Simulation summary

With ωB97M(2)//PBE0-D3(BJ), we obtain for the gas-phase reaction Si(NMe2)3(NEtMe) → Si(NMe2)2(NEtMe) + NMe2 (remark: not checked against measurements) a bond dissociation enthalpy at 298 K of 421.8 kJ/mol.

Calculations on the gas-phase reaction SiBr4 → SiBr3 + Br with r2SCAN-D4//PBE0-D3(BJ) yield a bond dissociation enthalpy at 298 K of 351.8 kJ/mol.